Simulation summary

We ran r2SCAN meta-GGA on Ti₄ScN₅ [I4/m, No. 87] and found that its ΔEf is -1.98 eV/atom.
When BiKCs₂Br₆ [P1̄, No. 2] is calculated with r2SCAN+rVV10, the total magnetic moment per atom is 0.00 μB per atom.
When CoKO₂ [I4̄2d, No. 122] is calculated with PBE+U, the density is 3.32 g/cc. As measured, CoKO2 (tetragonal, P4/nmm) has a density of 3.65 g/cm³ (powder, directly measured, not X-ray density).
We ran rev-vdW-DF2 on N₂IO₆Br [P1, No. 1] and found that its ΔEf is -0.23 eV/atom.
We ran r2SCAN+rVV10 on Na2BeF4 [I-42m] and found that its total magnetic moment per atom is 0.00 μB per atom.
When scandium(III) chloride [P6₃/m, No. 176] is calculated with r2SCAN+D4, the ΔEf is -2.40 eV/atom. Experimentally, ScCl3 (R-3) has a formation enthalpy of -922 kJ/mol (298 K).
When Ti₄Rb₄Si₃O₁₆ [P4̄3m, No. 215] is calculated with r2SCAN meta-GGA, the ΔEf is -2.93 eV/atom.
When LuHSe [P6̄m2, No. 187] is calculated with HSE06 hybrid DFT, the computed minimum direct energy gap is 2.70 eV.
We ran r2SCAN meta-GGA on PbSnB₂O₆ [R3̄, No. 148] and found that its computed minimum direct energy gap is 4.61 eV.
We ran HSE06 under pressure (with r2SCAN's cells and pressures) on antifluorite potassium monoxide and found that its volume deformation potential aV of the HSE06 gap is -4.01 eV and its HSE06 volume deformation potential of the minimum direct band gap is -5.54 eV.
When SbSF [Cmc21] is calculated with r2SCAN meta-GGA, the volume is 21.8 Å3/atom.
When Ti2Ni-type CoHf₂ is calculated with r2SCAN meta-GGA, the ΔEf is -0.19 eV/atom.
We ran r2SCAN meta-GGA on Zn4N2ICl [Pmn21] and found that its high-frequency dielectric constant ε∞ (r2SCAN) is 5.06.
We ran r2SCAN+U on Ni₂AgF₆ [P2₁/c, No. 14] and found that its volume is 12.2 Å3/atom.
When FeMnV₂ [Fm3̄m, No. 225] is calculated with r2SCAN meta-GGA, the density is 6.67 g/cc, the energy relative to competing phases is 15 meV atom⁻¹, the atomization energy per atom is 4.46 eV/atom and the electronic density of states at the Fermi level N(EF) is 0.40 per eV per atom.
We ran HSE06 hybrid DFT on AgCdP7 [P321] and found that its computed minimum direct energy gap is 2.05 eV.
We ran HSE06+D3 on TiSiSe₃ [R3̄, No. 148] and found that its volume is 21.5 Å3/atom.
When HgPd₂Sb₂ [P6₃/mmc, No. 194] is calculated with r2SCAN+rVV10, the total magnetic moment per atom is 0.00 μB per atom.
We ran the Bethe-Salpeter equation (on r2SCAN's bands) on B1 lithium chloride and found that its Bethe-Salpeter binding energy Eb of the first singlet exciton is 1.067 eV, its energy of the first bright exciton relative to the lowest singlet exciton is 0.000 meV, its splitting between the lowest singlet and the first non-dark singlet is 0.000 meV, its total oscillator strength f_tot of the first bright exciton is 43.42 per nm³, its polarization-maximized oscillator strength of the lowest bright excitonic transition is 43.4 per nm³ and its singlet–triplet exchange splitting of the lowest exciton is 234.4 meV.
We ran r2SCAN+U on Mo₂RbF₆ [I4̄m2, No. 119] and found that its computed minimum direct energy gap is 3.28 eV.
We ran r2SCAN+U on Li4Cr3VO8 [C2/m] and found that its density is 4.28 g/cc and its energy relative to competing phases is 4 meV atom⁻¹.
When Ta₂Ho₃B₁₀ [P6/mmm, No. 191] is calculated with GGA-PBE, the incompressibility is 217 GPa.
We ran r2SCAN meta-GGA on CrKTe₂ [R3̄m, No. 166] and found that its ΔEf is -0.81 eV/atom.
When rubidium lead tribromide [Cmcm, No. 63] is calculated with r2SCAN+rVV10, the ΔEf is -1.45 eV/atom.